Computed values

With PBEsol+DMFT, we obtain for Mn₃Sb₂ (No. 166) a calculated energy gap of 0.0 eV. With hybrid DFT (HSE06), we obtain for the (110) surface of RbK2P (Fm-3m) (8.4 Å film) a calculated energy gap of 0.5 eV. Calculations on W₃Ta₂Si₁₀ (No. 12) with hybrid DFT (HSE06) yield a calculated energy gap of 0.0 eV. With DFT (r2SCAN), we obtain for Pd₃Co (110) (No. 123) (3.8 Å film) a calculated energy gap of 0.0 eV. With hybrid DFT (HSE06), we obtain for Pt₂Al₃ (No. 164) a calculated energy gap of 0.0 eV. With optB88-vdW, we obtain for a 2D form of NiS₂ (No. 14) (4 layers) a calculated energy gap of 0.2 eV. In the lab, bulk NiS2 (Pa-3) shows a band gap of 0.27 eV. Calculations on InAsF6 (R-3) with hybrid DFT (HSE06) yield a calculated energy gap of 5.2 eV. With DFT-LDA, we obtain for Sb₄Se₃Te₃ (100) (No. 71) (8.5 Å film) a calculated energy gap of 0.0 eV. Experimentally, bulk Sb2Se1.5Te1.5 (alloy) has an optical gap of 0.09 eV (optical properties). Calculations on Ag₄Au₄Pd (001) (No. 139) (4.0 Å film) with HSEsol yield a calculated energy gap of 0.0 eV. With sX-LDA, we obtain for InGa4PAs4 (Imm2) a calculated energy gap of 0.9 eV. Calculations on a (100) film of CeCoGeH (about 10 Å thick, with Y for the outermost Ce) with hybrid DFT (HSE06) yield a calculated energy gap of 0.0 eV. With HISS, we obtain for CoRuNb (11-20) (No. 194) (8.4 Å film) a calculated energy gap of 0.0 eV.